First-principles data

compound & functional & remark & reaction energy (each species adsorbed separately) [eV] \\
\hline
loss of one H atom from adsorbed NHNH to the Ir(100) surface, leaving NHN* and H* & optB88-vdW//rev-vdW-DF2 & not checked against measurements & 0.14 \\